Computed values

Within r2SCAN+rVV10, PdN4H12I8 (P2_1/m, monoclinic) is found to have a Bader partial charge averaged over Pd sites of 0.77 e, a Bader partial charge averaged over N sites of -1.09 e, a Bader partial charge averaged over H sites of 0.43 e and a Bader partial charge averaged over I sites of -0.19 e.

Within r2SCAN meta-GGA, BaCuAgSn2 (I-4m2, tetragonal) is found to have a Bader partial charge averaged over Ba sites of 1.27 e, a Bader partial charge averaged over Cu sites of -0.23 e, a Bader partial charge averaged over Ag sites of -0.44 e and a Bader partial charge averaged over Sn sites of -0.30 e.

TaCoB (Pmmn, orthorhombic) was studied in r2SCAN meta-GGA, where its Bader partial charge averaged over Ta sites equals 1.47 e, its Bader partial charge averaged over Co sites equals -0.30 e and its Bader partial charge averaged over B sites equals -1.17 e.

Within r2SCAN+rVV10, C6H10N20O6 (P-1, triclinic) is found to have a Bader partial charge averaged over C sites of 1.46 e, a Bader partial charge averaged over H sites of 0.49 e, a Bader partial charge averaged over O sites of -0.54 e and a Bader partial charge averaged over N sites of -0.52 e.

Within r2SCAN+U, PaPuMoO6 (P-31c, trigonal) is found to have a Bader partial charge averaged over Pa sites of 2.92 e, a Bader partial charge averaged over Pu sites of 2.52 e, a Bader partial charge averaged over Mo sites of 2.01 e and a Bader partial charge averaged over O sites of -1.24 e.

Within r2SCAN meta-GGA, Sc2Cu3Zn (P6_3/mmc, hexagonal) is found to have a Bader partial charge averaged over Sc sites of 1.49 e, a Bader partial charge averaged over Cu sites of -0.78 e and a Bader partial charge averaged over Zn sites of -0.64 e.

LaYCo6 (R3m, rhombohedral) was studied in r2SCAN meta-GGA, where its Bader partial charge averaged over La sites equals 1.09 e, its Bader partial charge averaged over Y sites equals 1.62 e and its Bader partial charge averaged over Co sites equals -0.45 e.

Within r2SCAN+U+rVV10, Fe2PdCl6 (C2/c, monoclinic) is found to have a Bader partial charge averaged over Fe sites of 1.34 e, a Bader partial charge averaged over Pd sites of 0.73 e and a Bader partial charge averaged over Cl sites of -0.57 e.

Within r2SCAN+rVV10, C12H16N2O2S (P-1) is found to have a Bader partial charge averaged over C sites of 0.03 e, a Bader partial charge averaged over H sites of 0.07 e, a Bader partial charge averaged over O sites of -1.39 e, a Bader partial charge averaged over N sites of -0.92 e and a Bader partial charge averaged over S sites of 3.13 e.

Ca3AgBi2 (Pnma, orthorhombic) was studied in r2SCAN+rVV10, where its Bader partial charge averaged over Ca sites equals 1.36 e, its Bader partial charge averaged over Ag sites equals -0.88 e and its Bader partial charge averaged over Bi sites equals -1.60 e.

La2Ni4Ga3Sn (P-4m2, tetragonal) was studied in r2SCAN meta-GGA, where its Bader partial charge averaged over La sites equals 1.53 e, its Bader partial charge averaged over Ni sites equals -0.62 e, its Bader partial charge averaged over Ga sites equals -0.15 e and its Bader partial charge averaged over Sn sites equals -0.12 e.

CoAlAm3S7 (P6_3, hexagonal) was studied in r2SCAN meta-GGA, where its Bader partial charge averaged over Co sites equals 0.78 e, its Bader partial charge averaged over Al sites equals 2.36 e, its Bader partial charge averaged over Am sites equals 1.74 e and its Bader partial charge averaged over S sites equals -1.19 e.